[vdW-DF3-opt2] HfVNi4Si4 [Cmmm]: density of states within about 0.2 eV of the Fermi level = 0.691 states/eV per atom
[r²SCAN] monoclinic Co3PtFe4 [C2/m, No. 12]: density of states within about 0.2 eV of the Fermi level = 0.913 states/eV per atom, spin polarisation near the Fermi level = -71.74 %, largest spin moment on one atom = 2.923 μB
[DFT-LDA] VFeIrNi [Pmmm], +0.5% biaxial strain in the (001) plane (remark: doubtful): density of states within about 0.2 eV of the Fermi level = 0.681 states/eV per atom, mean Fermi velocity = 3.010 10⁵ m/s, spin polarisation near the Fermi level = -34.75 %, largest spin moment on one atom = 1.863 μB
[rev-vdW-DF2] monoclinic TiHfSe4 [C2/m, No. 12]: density of states within about 0.2 eV of the Fermi level = 0.220 states/eV per atom
[r²SCAN] orthorhombic Pb3Sn5Si2 [Imm2, No. 44], under biaxial strain of -1.5% in the (010) plane: density of states within about 0.2 eV of the Fermi level = 0.119 states/eV per atom, energy relative to the unstrained cell = 3.731 meV/atom, mean in-plane stress, positive in tension = -1.177 GPa
[r²SCAN] rhombohedral TiHf4C5 [R-3m, No. 166]: density of states within about 0.2 eV of the Fermi level = 0.128 states/eV per atom
[vdW-DF3-opt1] monoclinic AgPdSr2 [P21/m, No. 11]: density of states within about 0.2 eV of the Fermi level = 0.502 states/eV per atom
[GGA-PBEsol] SnNi3 [I4/mmm]: density of states within about 0.2 eV of the Fermi level = 0.900 states/eV per atom
[HSE] orthorhombic MgGaZn2 [Pmma, No. 51], under uniaxial strain of -1% in the [001] direction: density of states within about 0.2 eV of the Fermi level = 0.274 states/eV per atom, energy relative to the unstrained cell = 0.624 meV/atom, uniaxial stress, positive in tension = -0.928 GPa
[BEEF-vdW] cubic NiGe [P213, No. 198]: density of states within about 0.2 eV of the Fermi level = 0.459 states/eV per atom
[GFN1-xTB (tight binding)] NbS2, nanosheet, in-plane uniaxial ε = +2%, ⊥ shortest lattice translation: density of states within about 0.2 eV of the Fermi level = 1.204 states/eV per atom, energy relative to the unstrained cell = 1.774 meV/atom, uniaxial stress, positive in tension = 0.776 N/m
[GGA-PBEsol] monoclinic Ga5InHg2Sr2 [C2, No. 5]: density of states within about 0.2 eV of the Fermi level = 0.315 states/eV per atom
[WC] tetragonal MnNb5 [P4/mmm, No. 123]: density of states within about 0.2 eV of the Fermi level = 0.966 states/eV per atom
[TASK] rhombohedral ReCsCl6 [R-3m, No. 166], under 2 GPa pressure: density of states within about 0.2 eV of the Fermi level = 0.536 states/eV per atom, spin polarisation near the Fermi level = 100 %, largest spin moment on one atom = 1.918 μB
[PBEsol+SOC] Cs3FeSe4 [I4/mmm] (remark: not the ground state): density of states within about 0.2 eV of the Fermi level = 0.775 states/eV per atom, largest spin moment on one atom = 2.801 μB, largest orbital moment on one atom, in size = 0.072 μB
[rMS-RPBEl] tetragonal Bi4Au4Ca [I4/m, No. 87]: density of states within about 0.2 eV of the Fermi level = 0.368 states/eV per atom